Simulation summary

When SrRhSn [P4/nmm] is calculated with r2SCAN, the compression modulus is 52 GPa.

We ran r2SCAN on tetragonal Hf2NbFe [P4/mmm] and found that its compression modulus is 139 GPa.